| Formula | Space group | Theory | Bulk modulus [GPa] |
|---|---|---|---|
| triclinic BiMoO4 | No. 2 | r²SCAN | 77 |
| rhombohedral Na2CaSi4 | No. 166 | r2SCAN+rVV10 | 31 |
| monoclinic Fe5Ge | No. 12 | r²SCAN | 171 |
| orthorhombic Ca2Pt2Sn3 | No. 63 | r2SCAN+rVV10 | 85 |
| rhombohedral InZr4Te8 | No. 166 | r2SCAN+rVV10 | 24 |
| orthorhombic Sc2Ni2Si | No. 71 | r²SCAN | 130 |
| triclinic Ag8MnHf4O4(PO4)7 | No. 1 | r²SCAN | 59 |
| cubic ReCu63 | No. 225 | r²SCAN | 165 |